Computed values

Q: What does PET-OMat-S (machine-learned potential) give for orthorhombic Pb2ZrTiO6 (Pmm2) (-1% uniaxial strain along [001])?
A: The cell volume per atom is 14.3 Å³ per atom.

Q: What does PET-OMAD-S (machine-learned potential) give for orthorhombic MoPN3 (Amm2)?
A: The cell volume per atom is 13.3 Å³ per atom.